Simulation summary

GeSb2SeTe3, Te_Se[0] in a sheet, 28-atom cell
functional: PBEsol
remark: doubtful
ionization potential: 4.38 eV

HfZrSeS3, sheet
functional: PBE
ionization potential: 5.98 eV

ordered Hf0.75Ti0.25S2 in P-3m1, #164, two-dimensional (2D) nanosheet, 2 layers
functional: LDA
ionization potential: 6.34 eV

ordered Sn0.5Ge0.5S in Pmc21, #26, two-dimensional (2D) nanosheet, 2 layers
functional: HSE06@PBE
remark: doubtful
ionization potential: 4.56 eV